DFT results

formula	space group	system	theory	result
Ti3TaC2N2	R-3m	neutral point defect H_i, 32-atom host supercell	r²SCAN	density of states within about 0.4 eV of the Fermi level 0.345 states/eV per atom
Y3Sb2S	P-3m1	point defect Ge_Sb, 1 out of 8	GGA-PBEsol	density of states within about 0.4 eV of the Fermi level 0.281 states/eV per atom
Sc8C3N	R-3m	-	HSE	density of states within about 0.4 eV of the Fermi level 0.340 states/eV per atom
D03-ordered Fe3Al	-	neutral point defect O_i, 32-atom host supercell	r²SCAN	density of states within about 0.4 eV of the Fermi level 0.680 states/eV per atom; spin polarisation near the Fermi level -52.02 %; net spin moment of the cell 58.81 μB; largest spin moment on one atom 2.672 μB
Sn8C4AsPSe2	Imm2	-	HSE	density of states within about 0.4 eV of the Fermi level 0.191 states/eV per atom
Hf4NbMoC4N2	C2	-	mBEEF	density of states within about 0.4 eV of the Fermi level 0.335 states/eV per atom
MgYNiCu	F-43m	point defect In_Mg, 1 out of 8	r2SCAN+rVV10	density of states within about 0.4 eV of the Fermi level 0.641 states/eV per atom
TaNi6Ga	P-6m2	neutral point defect O_i, 24-atom host supercell	GGA-PBEsol	density of states within about 0.4 eV of the Fermi level 0.579 states/eV per atom